DFT results

Within rev-vdW-DF2, the step Al(CH3)2* + ZrCl4* → Al(CH3)2Cl* + ZrCl3* on ZrAl3(110) (D0_23 structure, Al-terminated) is found to have a Zr-Cl bond length in the transition state (breaking bond) of 3.25 Å, an Al-Cl separation at the saddle point for the nascent bond of 2.73 Å, a magnitude of the imaginary frequency at the transition state in the rigid-slab approximation of 94 cm⁻¹, a Q_ads^TS (Bader, net) of -2.01 e and an E_ZPE(TS) − E_ZPE(IS) of -0.01 eV.